{"compound": "orthorhombic Y2Ir5B4", "space_group": "Fmmm", "method": "r²SCAN", "real part of the dielectric constant at a wavelength of 633 nm": 8.8, "imaginary dielectric function ε_2(633 nm)": 21}
{"compound": "orthorhombic Pr2Co2SiC", "space_group": "Immm", "method": "r²SCAN", "real part of the dielectric constant at a wavelength of 633 nm": 1.5, "imaginary dielectric function ε_2(633 nm)": 18}
{"compound": "tetragonal Sr4Bi2N", "space_group": "I4/mmm", "method": "r²SCAN+rVV10", "real part of the dielectric constant at a wavelength of 633 nm": 5.4, "imaginary dielectric function ε_2(633 nm)": 0.39}
{"compound": "Y6SnGe2Se3", "space_group": "C2/m", "method": "r²SCAN+rVV10", "real part of the dielectric constant at a wavelength of 633 nm": 4.8, "imaginary dielectric function ε_2(633 nm)": 9.7}
{"compound": "monoclinic AuSc4Se2S", "space_group": "P2/m", "method": "r²SCAN", "real part of the dielectric constant at a wavelength of 633 nm": -0.18, "imaginary dielectric function ε_2(633 nm)": 12}
{"compound": "orthorhombic Sc5TiNi6", "space_group": "Immm", "method": "r²SCAN", "real part of the dielectric constant at a wavelength of 633 nm": -0.08, "imaginary dielectric function ε_2(633 nm)": 9.1}
{"compound": "cubic TiAu2Zn", "space_group": "Fm-3m", "method": "r²SCAN", "real part of the dielectric constant at a wavelength of 633 nm": 1.4, "imaginary dielectric function ε_2(633 nm)": 11}
{"compound": "tetragonal Sr4AsP2", "space_group": "I-42d", "method": "r²SCAN+rVV10", "real part of the dielectric constant at a wavelength of 633 nm": 5.1, "imaginary dielectric function ε_2(633 nm)": 0.24}
{"compound": "orthorhombic RhPdSn2", "space_group": "Pmc21", "method": "r²SCAN", "real part of the dielectric constant at a wavelength of 633 nm": -0.47, "imaginary dielectric function ε_2(633 nm)": 21}
{"compound": "tetragonal Sc2AuGa2", "space_group": "P4/mbm", "method": "r²SCAN", "real part of the dielectric constant at a wavelength of 633 nm": 5.4, "imaginary dielectric function ε_2(633 nm)": 20}
{"compound": "monoclinic Y6Si2BiSe3", "space_group": "C2/m", "method": "r²SCAN+rVV10", "real part of the dielectric constant at a wavelength of 633 nm": 5.7, "imaginary dielectric function ε_2(633 nm)": 10}
{"compound": "tetragonal KHgIn3", "space_group": "I4mm", "method": "r²SCAN", "real part of the dielectric constant at a wavelength of 633 nm": -1.1, "imaginary dielectric function ε_2(633 nm)": 23}
{"compound": "PuSn3", "space_group": "Pm-3m", "method": "r²SCAN", "real part of the dielectric constant at a wavelength of 633 nm": -17, "imaginary dielectric function ε_2(633 nm)": 32}
{"compound": "tetragonal ScTiRu2", "space_group": "P4/mmm", "method": "r²SCAN", "real part of the dielectric constant at a wavelength of 633 nm": 12, "imaginary dielectric function ε_2(633 nm)": 28}
{"compound": "LaAgSn2", "space_group": "P4/nmm", "method": "r²SCAN", "real part of the dielectric constant at a wavelength of 633 nm": -3.4, "imaginary dielectric function ε_2(633 nm)": 12}
{"compound": "tetragonal Nb3Ga2", "space_group": "P4/mbm", "method": "r²SCAN", "real part of the dielectric constant at a wavelength of 633 nm": 4.6, "imaginary dielectric function ε_2(633 nm)": 20}
{"compound": "cubic Ni21Sb2P6", "space_group": "Fm-3m", "method": "r²SCAN", "real part of the dielectric constant at a wavelength of 633 nm": 3.7, "imaginary dielectric function ε_2(633 nm)": 16}
{"compound": "YZnAl4", "space_group": "Cmcm", "method": "r²SCAN", "real part of the dielectric constant at a wavelength of 633 nm": -7.8, "imaginary dielectric function ε_2(633 nm)": 29}
{"compound": "orthorhombic ZrAuInGa", "space_group": "Pmmm", "method": "r²SCAN", "real part of the dielectric constant at a wavelength of 633 nm": 4.2, "imaginary dielectric function ε_2(633 nm)": 24}
{"compound": "orthorhombic HfNb5", "space_group": "Cmmm", "method": "r²SCAN", "real part of the dielectric constant at a wavelength of 633 nm": -5.1, "imaginary dielectric function ε_2(633 nm)": 14}
{"compound": "LaZnSn", "space_group": "P-6m2", "method": "r²SCAN", "real part of the dielectric constant at a wavelength of 633 nm": 5.1, "imaginary dielectric function ε_2(633 nm)": 12}
{"compound": "orthorhombic Ca3Rh2Bi3", "space_group": "Cmcm", "method": "r²SCAN+rVV10", "real part of the dielectric constant at a wavelength of 633 nm": 0.58, "imaginary dielectric function ε_2(633 nm)": 14}
{"compound": "monoclinic Y6AuTe3Se2", "space_group": "C2/m", "method": "r²SCAN+rVV10", "real part of the dielectric constant at a wavelength of 633 nm": 0.65, "imaginary dielectric function ε_2(633 nm)": 8.2}
{"compound": "cubic NbFe4Sn", "space_group": "F-43m", "method": "r²SCAN", "real part of the dielectric constant at a wavelength of 633 nm": 3.3, "imaginary dielectric function ε_2(633 nm)": 29}
{"compound": "orthorhombic MgIrIn", "space_group": "Fddd", "method": "r²SCAN", "real part of the dielectric constant at a wavelength of 633 nm": -0.38, "imaginary dielectric function ε_2(633 nm)": 8.9}
{"compound": "monoclinic NiAuZn6", "space_group": "C2/m", "method": "r²SCAN", "real part of the dielectric constant at a wavelength of 633 nm": -9.2, "imaginary dielectric function ε_2(633 nm)": 25}
{"compound": "tetragonal Ca2Ag3ZnSn4", "space_group": "P-4m2", "method": "r²SCAN", "real part of the dielectric constant at a wavelength of 633 nm": 1.8, "imaginary dielectric function ε_2(633 nm)": 17}
{"compound": "cubic PtCuAl2", "space_group": "Fm-3m", "method": "r²SCAN", "real part of the dielectric constant at a wavelength of 633 nm": 1.5, "imaginary dielectric function ε_2(633 nm)": 18}
{"compound": "orthorhombic Zr2Se", "space_group": "Pnnm", "method": "r²SCAN", "real part of the dielectric constant at a wavelength of 633 nm": 1.7, "imaginary dielectric function ε_2(633 nm)": 21}
{"compound": "Y2SnBi", "space_group": "Cmcm", "method": "r²SCAN+rVV10", "real part of the dielectric constant at a wavelength of 633 nm": 9.4, "imaginary dielectric function ε_2(633 nm)": 15}
{"compound": "hexagonal Ta2V3Rh", "space_group": "P63/mmc", "method": "r²SCAN", "real part of the dielectric constant at a wavelength of 633 nm": 1.9, "imaginary dielectric function ε_2(633 nm)": 33}
{"compound": "rhombohedral Ca3Ag8Au", "space_group": "R3m", "method": "r²SCAN", "real part of the dielectric constant at a wavelength of 633 nm": -12, "imaginary dielectric function ε_2(633 nm)": 7.1}